DD-r2SCAN predicts that C$_\text{i}$ in monoclinic HfO$_2$ (P2$_1$/c) (overall spin moment 0 μB when the defect charge is +4, 1 μB when it is +3, metastable arrangement when it is +3) (remark: one charge is never the lowest (negative U); the host also self-traps holes; such values missed their lab check) has a classical (Franck-Condon) emission energy for radiative hole capture at charge +3 of 3.68 eV.